formula & system & functional & remark & orders of magnitude by which uptake on W(110) is faster than on Si3N4 at 150 °C & orders of magnitude by which uptake on W(110) is faster than on Si3N4 at 250 °C & orders of magnitude by which uptake on W(110) is faster than on Si3N4 at 350 °C \\
\hline
bare W(110) against amorphous Si3N4 having 4.3 NH2 and 4.3 NH sites per nm² & initial uptake of tetrakis(dimethylamido)molybdenum after the inhibitor aniline (100 Pa; a layer with a one-molecule gap in each cell wherever it stays), precursor at 10 Pa & transition-state theory on rev-vdW-DF2//r2SCAN+rVV10 (no better than guessing on published processes) & this method missed its lab check on sticking probabilities; first steps on ideal surfaces, not a film's selectivity; one patch of a glass that a learned potential made; the reference surface relaxed to a lower form; the slab has a lower form; this approach missed its lab check on selectivity; uptake on W(110) may be too high & 7.3 & 7.2 & 7.1 \\